DFT results

[PBEsol] Ba3SrF4I4 (I4mm) (remark: doubtful: it includes the strain energy of another functional's geometry): E_mix (ref. BaFI and SrFI, both P4/nmm) = 15.32 meV per atom
[PBE] BaSr3F4I4 (I4mm) (remark: doubtful: the cell and its end members may not have kept one structure): E_mix (ref. BaFI and SrFI, both P4/nmm) = 9.438 meV per atom